HISS gives MnPdSrGe$_2$ [No. 119] a density of states within about 0.2 eV of the Fermi energy of 0.324 states/eV per atom, a spin polarization ratio near the Fermi energy of 18.69 % and a maximum spin magnetic moment on a single atom of 4.194 μB.
SevenNet-l3i5 (machine-learned potential) predicts that a neutral vacant ruthenium site (VRu) in rutile RuO$_2$ (24-atom cell, O-rich) has a formation energy E$_f$ of 0.19 eV.
N12 gives the SnRuCe(010) surface [No. 12] (9.5 Å film) a density of states within about 0.2 eV of the Fermi energy of 2.178 states/eV per atom.
LDA gives the Cu$_3$Si(111) surface [No. 221] (6.2 Å film) (remark: doubtful: it includes the strain energy of another functional's geometry) a specific surface energy of 1.45 J m⁻².
GGA-PBEsol predicts that Hf substituting for Zr in Y3ZrO [R-3m] (1 in 7) has a density of states within about 0.4 eV of the Fermi energy of 1.089 states/eV per atom.
r²SCAN+D3(BJ) predicts that CdCs$_2$GeTe$_4$ [No. 121] has an average electron effective mass of 0.41 m_0.
GGA-PBEsol predicts that Zn$_3$WZr$_4$ [No. 123] has a density of states within about 0.2 eV of the Fermi energy of 0.614 states/eV per atom, a Hill-averaged shear modulus G$_H$ of 51.11 GPa, a Hill Young's modulus E$_H$ of 135.0 GPa, an elastic modulus C$_{11}$ of 183.5 GPa, an elastic modulus C$_{12}$ of 108.3 GPa and an elastic modulus C$_{13}$ of 101.2 GPa.
r²SCAN predicts that a neutral Si vacancy (site 5 of 5) in GeSi5 [P2] (48-atom cell, Ge-rich) has a formation energy E$_f$ of 3.86 eV.
r²SCAN+SOC predicts that the TaZr$_2$Ge$_2$(101) surface [No. 127] (9.9 Å film) has an E$_{vac}$ − E$_F$ of 3.78 eV.
r²SCAN+SOC gives InAu$_4$Sc$_5$ [No. 123] a density of states within about 0.4 eV of the Fermi energy of 0.724 states/eV per atom.
GGA-PBEsol predicts that the SnCoHf$_2$(010) surface [No. 11] (5.4 Å film) has a specific surface energy of 1.87 J m⁻².
PET-OMat-S (machine-learned potential) predicts that MoHf$_2$Ge$_2$ [No. 127] has an elastic modulus C$_{44}$ of 112.2 GPa, a Hill-averaged Poisson ratio of 0.246, a speed of sound (longitudinal, polycrystalline) of 5.012 km/s, an aggregate shear-wave velocity V$_S$ of 2.907 km/s and a Debye temperature (elastic) of 369.4 K.
GGA-PBEsol predicts that Ga$_5$Sr [No. 191] has a density of states within about 0.2 eV of the Fermi energy of 0.425 states/eV per atom, a Hill-averaged shear modulus G$_H$ of 15.82 GPa, a Hill Young's modulus E$_H$ of 42.73 GPa, an elastic modulus C$_{11}$ of 73.60 GPa, an elastic modulus C$_{12}$ of 59.85 GPa and an elastic modulus C$_{13}$ of 22.83 GPa.
r²SCAN predicts that the IrCuS$_2$(11$\bar{2}$0) surface [No. 166] (3.6 Å film) has an E$_{vac}$ − E$_F$ of 4.90 eV.
HSE06 predicts that Sb substituting for Sn (site 1 of 2) in CdSn3Te4 [P4/mmm] (1 in 12) has a ΔE$_{sub}$ of 0.81 eV.
HSE06 predicts that TiWNb2O8 [Cmmm] (remark: doubtful: it includes the strain energy of another functional's geometry) has an enthalpy of formation of -2.52 eV/atom.
r²SCAN predicts that Co3In2O8 [C2/m] has a speed of sound (longitudinal, polycrystalline) of 6.805 km/s, an aggregate shear-wave velocity V$_S$ of 3.400 km/s and a Debye temperature (elastic) of 520.5 K.
rSCAN predicts that a neutral Au vacancy in PdAu2Al6 [C2/m] (45-atom cell, from the pure elements) (remark: doubtful: it includes the strain energy of another functional's geometry) has a formation energy E$_f$ of 2.78 eV.
r²SCAN+D3(BJ)-ATM predicts that the Nb_W defect (site 2 of 2) in W2TiMoSe8 (tungsten titanium molybdenum selenide) [Cm] (1-in-4 replacement) (remark: doubtful: it includes the strain energy of another functional's geometry) has a ΔE$_{sub}$ of -1.04 eV.
r²SCAN predicts that Al$_7$Ti$_3$ [No. 12] has a density of states within about 0.2 eV of the Fermi energy of 0.444 states/eV per atom.
GGA-PBEsol gives Ga3AlN2P2 [P1] (remark: doubtful: it relaxed to a cell whose proportions differ from the given one's by over 8%) a density of states within about 0.4 eV of the Fermi energy of 0.060 states/eV per atom.
r²SCAN+SOC predicts that strontium replacing barium (SrBa) in AuPtBaAs$_2$ [No. 67] (1 in 6) (remark: doubtful: it includes the strain energy of another functional's geometry) has a ΔE$_{sub}$ of 0.16 eV.
LDA predicts that the InPd$_2$Pu$_2$(101) surface [No. 127] (5.2 Å film) (remark: not the ground state) has a magnetic moment per atom of 2.28 μB per atom.
optB88-vdW gives neutral thallium on the zirconium site (TlZr) in ZrPbTl$_2$S$_4$ [No. 15] (32-atom cell) a calculated widest gap in the density of states around E$_F$ of 0.496 eV and a calculated occupied-unoccupied gap of 0.000 eV.